Q: What does r²SCAN + T-matrix and Boltzmann transport give for carbon vacancies in 4H-carborundum (4H polytype, C(h) site, q = +2, no phonon-carrier scattering, defect concentration 1×10²⁰ cm⁻³, directionally averaged) (remark: this method missed its lab check on dopants that give free carriers; the defect's scattering is probably a little low; a lower structure may have been missed; this charge state may not be the stable one)?
A: The reduction of the lattice thermal conductivity at 300 K is 57 % and the added thermal resistivity at 300 K is 3.1 m K/kW.